DFT results

Calculations on LaTaO₄ in P4̄m2, tetragonal with MS2 yield an effective mass of electrons of 0.84 m0.
Calculations on ordered AlP₀.₈As₀.₂ in Imm2, orthorhombic (-3% strain along the [100] axis, no transverse cell relaxation) with PBE+D3(BJ) (remark: doubtful) yield an effective mass of electrons of 0.33 m0.
Calculations on AlInPAs in R3m (+1.6% biaxial strain in the (11-20) plane, other dimensions held) with r2SCAN yield an effective mass of electrons of 0.09 m0.
Calculations on ordered Si₁.₅Ge₁.₅N₄ in Cc, monoclinic with r²SCAN+rVV10 yield an effective mass of electrons of 0.38 m0.
With PBEsol, we obtain for a sheet of BiSbSeTe2 an effective mass of electrons of 0.09 m0.
Calculations on ordered Mg₀.₂Zn₀.₈O in I4̄m2, tetragonal ((100)-plane biaxial strain: -4.5%, cell clamped out of plane) with LDA yield an effective mass of electrons of 0.19 m0.
With LDA, we obtain for TiSi2O6 in C222 (remark: doubtful) an effective mass of electrons of 3.11 m0.
With PBE, we obtain for AlNbO₄ in P2₁/c, monoclinic (remark: doubtful) an effective mass of electrons of 1.10 m0.